Calculated properties

r2SCAN meta-GGA gives a (110) slab of SrIrGa3 (space group Cmcm) an electron work function of 3.65 eV.